| Formula | Symmetry | System | Functional | Result |
|---|---|---|---|---|
| monoclinic ordered Ga0.6Al0.4As(0 1 0) | Cm | thickness t = 8.1 Å | PBEsol | mean distance to the closest neighbouring atom 2.445 Å; film thickness t from the outermost nuclear positions 6.569 Å; smallest interatomic separation 2.431 Å |
| YScF6 | Fm-3m | Zr substituting for Y, 1 in 4 | PBEsol | ΔE_sub 3.23 eV |